Simulation summary

formula; system; method; result
gaseous Mo(CO)5(NCMe); NCMe: acetonitrile; PBE0-D3(BJ); "dipole moment of the molecule, μ 8.12 D; HOMO eigenvalue -6.18 eV; calculated energy difference between the LUMO and the HOMO 4.69 eV; zero point energy 232.9 kJ/mol; standard entropy S° at 298 K 530 J/(mol K); strongest IR band position (harmonic) 2063 1/cm"
free pair of neutral boron and silicon atoms; lowest-energy state found, μ > 0 for Si(δ+) polarity; scalar-relativistic r2SCAN; "dipole moment function μ(R) at R = 0.7 Å 1.61 D; dipole moment function μ(R) at R = 0.8 Å 1.63 D; dipole moment function μ(R) at R = 0.9 Å 1.61 D; dipole moment function μ(R) at R = 1 Å 1.48 D; dipole moment function μ(R) at R = 1.1 Å 1.24 D; dipole moment function μ(R) at R = 1.2 Å 0.23 D"
gaseous MoO(OSi(OSiH3)3)Cl3; -; ωB97X-D3(BJ); electric dipole magnitude 3.25 D
gaseous Sn(SiClF2)Cl3; -; ωB97X-D3(BJ); electric dipole magnitude 1.81 D
gaseous Co(tmeda)(CH3O)Cl; tmeda: tetramethylethylenediamine; ωB97X-D3(BJ); electric dipole magnitude 7.45 D
free pair of neutral sulfur and rhenium atoms; lowest-energy state found, μ > 0 for Re(δ+) polarity; scalar-relativistic r2SCAN; "dipole moment function μ(R) at R = 0.25 Å -2.45 D; dipole moment function μ(R) at R = 0.3 Å -3.27 D; dipole moment function μ(R) at R = 0.35 Å -3.91 D; dipole moment function μ(R) at R = 0.4 Å -3.59 D; dipole moment function μ(R) at R = 0.45 Å -2.98 D; dipole moment function μ(R) at R = 0.5 Å -2.70 D"
gaseous FeCpMe(CO); name: carbonyl(cyclopentadienyl)(methyl)iron; ωB97M-V without VV10//ωB97X-D3(BJ); permanent dipole moment (PDM) 1.39 D
gaseous NiCp2; -; PBE0-D3(BJ); "dipole moment of the molecule, μ 0.00 D; HOMO eigenvalue -5.26 eV; calculated energy difference between the LUMO and the HOMO 4.28 eV; zero point energy 439.7 kJ/mol; standard entropy S° at 298 K 398 J/(mol K); strongest IR band position (harmonic) 796 1/cm"